crystal, symmetry, system, functional, remark, bulk modulus K [GPa]
Mg5ZnSTe5, P3m1, -, DFT-PBEsol, -, 40
Pt2CuSi, "Fmmm, orthorhombic", -, PET-OMat-S (machine-learned potential), -, 191
LaPt2Zn3, P6/mmm, -, PET-OMat-S (machine-learned potential), -, 104
SrBiFeSnO6, "R3, rhombohedral", -, DFT (r2SCAN), not the ground state, 142
TiGeO4, "I-4, tetragonal", -, vdW-DF2, -, 11
ordered CdSe0.5Te0.5, "R3m, rhombohedral", lattice fixed to that of Hg2SeTe, DFT-PBEsol, -, 42
Al5WCo4, "P4/mmm, tetragonal", -, PET-OMat-S (machine-learned potential), -, 182
Ca2SeF2, P-3m1, -, hybrid DFT (HSE06), -, 62
MgNi4Zn3, P4/mmm, on the lattice of MgPd4Zn3, DFT (r2SCAN), -, 55
Pd6NiBi, "P4/mmm, tetragonal", -, DFT-PBEsol, -, 173
TaSiC2, P-4m2, -, PET-MAD-S 1.6 (machine-learned potential), -, 208
HgCd6S7, "R3m, rhombohedral", -, PET-OMat-S (machine-learned potential), -, 53
CuS, "C2/c, monoclinic", -, DFT-PBEsol, -, 56
Hf3Ti3CoSeS, "P-6, hexagonal", -, MACE-MPA-0 (machine-learned potential), -, 138
TiTa4Re5, P4/mmm, -, DFT (r2SCAN), -, 283
HfW2CrN2, "P4mm, tetragonal", -, MACE-MPA-0 (machine-learned potential), -, 286
BaPd3Ge, "Imma, orthorhombic", -, PET-OMat-S (machine-learned potential), -, 75
Al4NP2As, "Pmm2, orthorhombic", -, SevenNet-l3i5 (machine-learned potential), -, 88
Li2CdSiTe4, "I-42m, tetragonal", -, PET-MAD-S 1.6 (machine-learned potential), -, 29
Pt7Ni, "Fm-3m, cubic", -, MACE-MPA-0 (machine-learned potential), -, 244
HfTe5, "Cmcm, orthorhombic", -, r2SCAN+rVV10, -, 25
CaIn2GeCl6, R3, -, PET-OMAD-S (machine-learned potential), -, 23
Ba2IrScO6, "Fm-3m, cubic", -, PET-OMat-S (machine-learned potential), -, 147
Ni5SnP, P4/mmm, -, DFT-PBEsol, -, 199
ordered RhIn0.2Al0.8, "P4/mmm, tetragonal", -, DFT (r2SCAN), -, 201
ordered AlP0.5As0.5, "Pmn21, orthorhombic", -, GFN1-xTB (tight binding), -, 69
Rb2MnFeC6N6, "Fm-3m, cubic", lattice fixed to that of Cs2MnFeC6N6, DFT-PBEsol, -, 87
Pd2B, "I4/mcm, tetragonal", lattice fixed to that of Co2B, DFT (r2SCAN), -, 869
CsHAs2MoO9, "P21/c, monoclinic", -, hybrid DFT (HSE06), -, 15
WAu2, "P6/mmm, hexagonal", -, MACE-MPA-0 (machine-learned potential), -, 215
Hg2Be3SSe4, "R3m, rhombohedral", -, PET-MAD-S 1.6 (machine-learned potential), -, 61
Cd2Hg4S3Se3, "P3m1, trigonal", -, PET-MAD-S 1.6+D3(BJ) (machine-learned potential), -, 53